Calculated properties

## triclinic Mn$_3$Li$_8$Ge$_4$O$_{15}$ (P1)
r2SCAN+U results
density: 3.72 g/cm³

## hexagonal FeCa$_3$O$_5$ (P6$_3$/mmc)
r2SCAN results
remark: the magnetic order is undecided
largest atomic moment: 2.88 μB
magnetisation: 0.00 T